First-principles data

pristine Ru(0001) compared to a-SiO$_{2}$ with a surface OH density of 4.1 per nm², initial uptake of tetrakis(ethylmethylamido)hafnium after the inhibitor butanal (100 Pa; a layer with a one-molecule gap in each cell wherever it stays), gas-phase precursor at a pressure of 10 Pa by transition-state theory on rev-vdW-DF2//r2SCAN+rVV10 (no better than guessing on published processes) (remark: this method missed its lab check on sticking probabilities; first steps on ideal surfaces, not a film's selectivity; one patch of a glass that a learned potential made; the slab has a lower form; this approach missed its lab check on selectivity; uptake on Ru(0001) may be too high; uptake on SiO2 may be too high) => log10 of the ratio of the uptake rate on Ru(0001) to that on SiO$_{2}$ at 150 °C -9.1, log10 of the ratio of the uptake rate on Ru(0001) to that on SiO$_{2}$ at 250 °C -9.4, log10 of the ratio of the uptake rate on Ru(0001) to that on SiO$_{2}$ at 350 °C -9.6